{"compound": "ZrAgInSn", "space_group": "Pmmm", "method": "LDA", "remark": "doubtful: it includes the strain energy of another functional's geometry", "formation energy referenced to the P4/mmm phases of ZrAgIn2 and ZrAgSn2 [meV/atom]": -19.73}